{"formula": "ZrAu2Al", "sg": "Fm-3m", "case": "Nb(Zr), substituted fraction x = 1/8", "xc": "PBEsol", "substitution energy [eV]": 1.91}
{"formula": "Ti6CSb2", "sg": "Fm-3m", "case": "(111) facet, thickness t = 4.8 Å", "xc": "LDA", "remark": "doubtful: it includes the strain energy of another functional's geometry", "γ_surf [J m⁻²]": 1.74}
{"formula": "Cu10Al3ZnGa2", "sg": "Amm2", "xc": "PBEsol", "Al–neighbour distance averaged over the 12 closest atoms [angstrom]": 2.651}
{"formula": "Co5Si", "sg": "P4/mmm", "case": "(110) surface, 5.4 Å film", "xc": "PBEsol+DMFT", "calculated electronic band gap [eV]": 0.00}
{"formula": "GaAl2PSb2", "sg": "Cm", "xc": "HSE06", "ΔH_f [eV/atom]": -0.37}
{"formula": "Mg2Pb2SnS5", "sg": "R3m", "case": "(11-20) surface, 5.9 Å film", "xc": "HISS", "VBM depth below vacuum [eV]": 5.09}
{"formula": "NiF3", "sg": "R-3", "case": "(11-20) surface, 9.6 Å film", "xc": "HISS", "remark": "doubtful: the result may owe much to the strain of another method's geometry", "calculated electronic band gap [eV]": 2.49}
{"formula": "BeZnS2", "case": "(010)-cut slab, t_film ≈ 12 Å, surface ∥ parent {10-10}_hex, Se replacing the outermost S", "xc": "PBEsol", "EA [eV]": 3.02}
{"formula": "MgRuCoSi", "sg": "F-43m", "case": "(110) facet, thickness t = 10.3 Å", "xc": "PBEsol", "γ_surf [J m⁻²]": 1.92}
{"formula": "Zr2Sn3S3Se7", "sg": "Cm", "case": "freestanding sheet, 2-layer slab", "xc": "rVV10", "mean density of states in a window of roughly ±0.2 eV centred on E_F [states/eV per atom]": 0.203}
{"formula": "Ag2CuInS4", "sg": "I-4", "case": "(100) surface, 11.2 Å film", "xc": "HSEsol", "WF [eV]": 5.84}
{"formula": "Zr12C6AsP2Se3", "sg": "P-62m", "xc": "PBEsol", "volume per atom [Å3/atom]": 15.8}
{"formula": "In3NP2", "sg": "Imm2", "case": "(010) facet, thickness t = 11.9 Å", "xc": "r2SCAN", "calculated electronic band gap [eV]": 0.33}
{"formula": "RhSbO4", "sg": "P21/c", "case": "(010) facet, thickness t = 4.6 Å", "xc": "MS-PBEl", "EA [eV]": 5.92}
{"formula": "SrScCuTe3", "sg": "Cmcm", "case": "(110) facet, thickness t = 4.0 Å", "xc": "HSE06", "γ_surf [J m⁻²]": 0.52}
{"formula": "Ge2As2Te5", "sg": "P-3m1", "case": "Sb substituting for Ge, 12.5% Sb", "xc": "HSE06", "calculated widest band gap in the vicinity of the Fermi level [eV]": 0.467, "calculated HOMO-LUMO gap [eV]": 0.000}
{"formula": "La2Zn6Ge3", "sg": "P-62m", "case": "(10-10) facet, thickness t = 13.2 Å", "xc": "r2SCAN+SOC", "WF [eV]": 3.17}
{"formula": "Tl2TeCl2Br4", "sg": "C2/m", "case": "(110) facet, thickness t = 11.9 Å", "xc": "r2SCAN+rVV10", "γ_surf [J m⁻²]": 0.14}
{"formula": "ScTa2Ru", "sg": "Immm", "case": "(010) surface, 6.7 Å film", "xc": "HISS", "WF [eV]": 4.61}
{"formula": "CoPS", "sg": "P21/c", "xc": "HSE06", "remark": "doubtful: it includes the strain energy of another functional's geometry", "ΔH_f [eV/atom]": -0.61}
{"formula": "BaCaAg2Zn2", "sg": "P-3m1", "case": "(11-20) facet, thickness t = 7.0 Å", "xc": "r2SCAN", "WF [eV]": 3.06}
{"formula": "Sc5MoN6", "sg": "C2/m", "case": "(010) facet, thickness t = 4.7 Å", "xc": "PBEsol", "mean density of states in a window of roughly ±0.2 eV centred on E_F [states/eV per atom]": 0.486}
{"formula": "zinc-blende HgSe", "sg": "F-43m", "xc": "N12", "calculated HOMO-LUMO gap [eV]": 0.000}
{"formula": "AuCu4Si", "sg": "C2/m", "xc": "PBEsol", "mean density of states in a window of roughly ±0.4 eV centred on E_F [states/eV per atom]": 0.340}